We ran rev-vdW-DF2 on the reaction Si3H8* → SiH3SiH2* + SiH3* on Si-terminated TaSi2(10-12) precovered with 3.9 N(CH3)2 per nm² (1.53 nm² cell) (remark: this method missed its lab check on clean surfaces' barriers; the surface itself rearranges; the layer rearranges into a higher form than its reference, and a lower one may exist; only an estimate, as no saddle converged; it binds differently on the clean surface; the clean surface's value is doubtful) and found that its TS energy shift, covered minus clean surface, gas-referenced is 1.87 eV. When the band of the bend of OH bonded to two Hf and Mo (the lower in wavenumber of 2 such; one mode per cell) at the reacting site after the step O-H* + MoO2Cl2 → O-MoO2Cl* + HCl on hydroxylated m-HfO2(001) surface at a bridging OH coverage of 7.6 nm⁻² (1.1 nm² supercell) is calculated with r²SCAN+rVV10 (remark: such values missed their lab check in r2SCAN+rVV10; the product may have lower forms; less sure, as it couples to atoms that were held), the ν̃_harm is 601 cm-1.